When Hf(CN2)2 (C2/c) is calculated with r2SCAN (remark: without LO-TO splitting), the ω_max(Γ) is 2147 cm^-1. We ran PBEsol on CsLi2BN2 (I4/mmm) (remark: without LO-TO splitting) and found that its ω_max(Γ) is 1636 cm^-1. We ran r2SCAN on ThC4 (P-3m1) and found that its formation energy from the elements is -0.08 eV per atom. We ran r2SCAN on NaLi3I4 (R-3m) and found that its electronic dielectric constant is 3.68. When ordered CaMg0.5Cd0.5 (Fm-3m) is calculated with PBEsol, the electrical resistivity due to phonon scattering at 300 K along the least resistive direction is 12.92 μΩ cm, the resistivity anisotropy ρ_max/ρ_min is 1.00 and the resistivity of a square wire of width 8 nm at 300 K is 23.0 μΩ cm. We ran r2SCAN on LiLu2In (Fm-3m) and found that its net magnetic moment μ is 0.00 μB per atom. When Hg2 Y1 (P6/mmm) is calculated with r2SCAN, the formation energy from the elements is -0.49 eV per atom. We ran r2SCAN on Sr4LaRh6P6 (Im-3m) and found that its net magnetic moment μ is 0.00 μB per atom. When Ba1 Cd2 P2 (P-3m1) is calculated with r2SCAN+rVV10, the static k value is 19.0. We ran r2SCAN+rVV10 on rock-salt RbF (Fm-3m) and found that its formation energy from the elements is -2.92 eV per atom. Experimentally, RbF (Fm-3m) has a formation enthalpy of -549.3 kJ/mol (298 K). We ran r2SCAN on In1 K2 Pd2 (P4/nmm) and found that its formation energy from the elements is -0.28 eV per atom. We ran r2SCAN on B2 Ge1 Li2 O8 Ti1 (I-4) and found that its formation energy from the elements is -2.53 eV per atom. We ran r2SCAN+D4 on Mo1 Se6 W2 (P-62m) and found that its calculated bandgap is 1.42 eV. When CaCN2 (P63/mmc) is calculated with r2SCAN, the crystal density is 2.30 g/cm3, the energy above the lowest-energy combination of other phases is -450 meV per atom and the E_coh is 5.84 eV per atom. In experiments on CaCN2 (R-3m), the density is 2.3 g/cm³ (given as specific gravity). When NaOH (Cmcm) is calculated with r2SCAN, the calculated minimum direct energy gap is 4.30 eV. When Ga5 Ni1 (I4/mcm) is calculated with r2SCAN, the r2SCAN full-QHA average linear CTE at 300 K is 21.3 ppm/°C and the proportion of the expansion from positive-γ modes canceled by negative-γ modes at 300 K in r²SCAN is 0.0 %.